Simulation summary

- AlScLa2O6 in P4/mmm, no. 123, (2,2) superlattice: r²SCAN density 6.125 g/cm³, mean distance to the nearest neighbour 2.091 Å, lattice constant a 3.945 Å, lattice constant c 15.53 Å, mean distance from Al to its 6 nearest neighbours 1.923 Å, mean distance from Sc to its 6 nearest neighbours 2.001 Å
- NiCoMn2Si2 in P-6m2, no. 187, (1,1) superlattice: GGA-PBEsol density 7.169 g/cm³, mean distance to the nearest neighbour 2.325 Å, lattice constant a 3.908 Å, lattice constant c 4.967 Å, mean distance from Co to its 11 nearest neighbours 2.469 Å, mean distance from Ni to its 11 nearest neighbours 2.475 Å
- ZrHfLaCsO6 in Cm, no. 8, (1,1) superlattice: GGA-PBE density 7.131 g/cm³, mean distance to the nearest neighbour 2.212 Å, lattice constant a 5.976 Å, lattice constant b 5.925 Å, lattice constant c 8.384 Å, β of the conventional cell 90.00 °
- Pd2PtNiSi4 in Pm, no. 6, (1,1) superlattice: GGA-PBE density 8.312 g/cm³, mean distance to the nearest neighbour 2.396 Å, lattice constant a 5.521 Å, lattice constant b 3.496 Å, lattice constant c 5.993 Å, β of the conventional cell 90.27 °
- B2TaNbO8 in I-4m2, no. 119, (1,1) superlattice: GGA-PBEsol density 6.631 g/cm³, mean distance to the nearest neighbour 1.565 Å, lattice constant a 6.222 Å, lattice constant c 5.478 Å, mean distance from Ta to its 8 nearest neighbours 2.068 Å, mean distance from Nb to its 8 nearest neighbours 2.069 Å
- Cd4TeSSe2 in P3m1, no. 156, (1,1) superlattice: GGA-PBEsol density 5.534 g/cm³, mean distance to the nearest neighbour 2.618 Å, lattice constant a 4.332 Å, lattice constant c 14.16 Å, mean distance from S to its 4 nearest neighbours 2.577 Å, mean distance from Te to its 4 nearest neighbours 2.767 Å
- TiSeS in P-3m1, no. 164, (4,4) superlattice: r2SCAN+D3(BJ) density 4.317 g/cm³, mean distance to the nearest neighbour 2.481 Å, lattice constant a 3.467 Å, lattice constant c 23.48 Å, mean distance from Se to its 3 nearest neighbours 2.531 Å, mean distance from S to its 3 nearest neighbours 2.432 Å
- AgAl in Pmma, no. 51, (3,3) superlattice: r²SCAN density 6.800 g/cm³, mean distance to the nearest neighbour 2.715 Å, lattice constant a 9.385 Å, lattice constant b 8.306 Å, lattice constant c 5.070 Å, mean distance from Ag to its 12 nearest neighbours 2.877 Å